DFT results

1. Yb-doped polar orthorhombic Hf0.5Zr0.5O2 (Pca2₁) with Yb on 6.25% of cation sites and charge-compensating vacancies on 1.56% of O sites, zero external stress, single Hf15Zr15Yb2O63 SQS cell, lowest-lying free (unconstrained) switching path found, 32-f.u. cell: GGA-PBEsol (remark: not checked against measurements) switching barrier 38.5 meV per formula unit
2. single-silanol-terminated (101) surface of α-cristobalite SiO2 with a hydroxyl density of 4.9 nm⁻², etch step (*O)HfF3 + HCl(g) → *OH + HfClF3(g) (HCl breaking the last Hf-O back bond; once the site has reacted with 2 HF; Hf in place of the reacting Si atom; the site also has a dative bond to *OH), A_cell = 1.63 nm²: RPBE//r²SCAN+rVV10 (remark: r2SCAN+rVV10 missed its lab check on barriers; a higher saddle may lie on the way; the products lie above the transition state; the reference surface relaxed to a lower form; the saddle covers only a later part of the step) activation barrier (from the adsorbed state) 0.68 eV, transition-state energy (relative to the separated reactants) 0.98 eV, overall barrier (largest rise from any state to a later one, desorption included) 0.98 eV